First-principles data

Q: What does SevenNet-l3i5 (machine-learned potential) give for CoZr6Se2 (#189) (remark: without LO-TO splitting)?
A: The highest Γ-point phonon frequency is 210 cm^-1.